DFT results

r²SCAN gives Y2PtTe (space group R-3m) a density of states within about 0.2 eV of the Fermi energy of 0.564 states/eV per atom and a mean Fermi velocity ⟨v_F⟩ of 3.428 10⁵ m/s.
GGA-PBEsol predicts that neutral interstitial lithium in orthorhombic Zr₂TiGeO₈ (space group Imm2) (36-site supercell) has a computed widest gap in the density of states around E_F of 2.273 eV and a computed ε(lowest unoccupied) − ε(highest occupied) of 0.000 eV.
MS-B86bl predicts that a neutral B interstitial in Y6PdIn2 (space group P-62m) (27-atom cell) has a density of states within about 0.4 eV of the Fermi energy of 1.183 states/eV per atom.
optB88-vdW predicts that the (100) surface of Zr4IrGa (space group I422) (13.2 Å film) has a density of states within about 0.2 eV of the Fermi energy of 1.089 states/eV per atom.
r²SCAN+SOC predicts that the (100) surface of KAgInCl6 (space group C2) (10.4 Å film) has an electron work function of 6.70 eV.
BEEF-vdW predicts that an aluminum substitutional on titanium (3-fold site) in rhombohedral Ti₈C₅ (titanium carbide) (space group R-3m) (1 of 16 replaced) has a density of states within about 0.4 eV of the Fermi energy of 0.504 states/eV per atom.
WC predicts that a palladium substitutional on copper in orthorhombic Cu₂SiS₃ (space group Cmc2₁) (1 of 12 replaced) has a total spin magnetic moment of the cell of 0.979 μ_B and a largest local magnetic moment (spin contribution) of 0.347 μ_B.
HSE predicts that a gallium substitutional on silicon in orthorhombic Mg₂SiO₄ (space group Fddd) (1 of 4 replaced) has a computed widest gap in the density of states around E_F of 5.042 eV, a computed ε(lowest unoccupied) − ε(highest occupied) of 0.049 eV, a total spin magnetic moment of the cell of 1 μ_B and a largest local magnetic moment (spin contribution) of 0.165 μ_B. As measured, undoped Mg2SiO4 (forsterite, Pnma) has a band gap of 8.7 eV (300 K, normal-incidence specular reflectance).
r²SCAN+D3(BJ) gives a nitrogen substitutional on sulfur (site 2 of 3) in monoclinic Ta₂PdS₆ (tantalum palladium sulfide) (space group C2/m) (1 of 18 replaced) a substitution energy of 2.17 eV.
r²SCAN predicts that the (100) surface of Ti3Co (space group Imm2) (8.6 Å film) has a density of states within about 0.2 eV of the Fermi energy of 1.297 states/eV per atom.
r²SCAN gives a (100) slab of tetragonal HfCoSi (hafnium cobalt silicide) (space group P4/nmm) (7.4-Å-thick slab) a computed band gap of 0.00 eV.
GGA-PBEsol predicts that the (10-11) surface of Ta6Ni7 (space group R-3m) (4.1 Å film) has an electron work function of 4.31 eV.
SevenNet-0 (machine-learned potential) gives tetragonal Sc₂As (scandium arsenide) (space group P4/nmm) a V/N of 20.4 Å³ per atom.
PET-OMat-S (machine-learned potential) gives a (10-10) slab of hexagonal RuZn₂Si (ruthenium zinc silicide) (space group P6₃/mmc) (3.4-Å-thick slab) a surface formation energy of 1.47 J/m².
optB88-vdW predicts that trigonal Ta₂Mo₃CrC₆ (tantalum molybdenum chromium carbide) (space group P3m1) has a density of states within about 0.4 eV of the Fermi energy of 0.449 states/eV per atom.
HSE predicts that a vanadium substitutional on zinc in stannite Cu₂ZnSiTe₄ (1 of 5 replaced) (remark: doubtful: the run may have ended in a false, metastable or unconverged electronic or spin state) has a computed widest gap in the density of states around E_F of 0.756 eV, a total spin magnetic moment of the cell of 1 μ_B and a largest local magnetic moment (spin contribution) of 2.252 μ_B. Measurements on undoped Cu2ZnSiTe4 (stannite, I-42m) find a band gap of 1.47 eV (300 K, direct).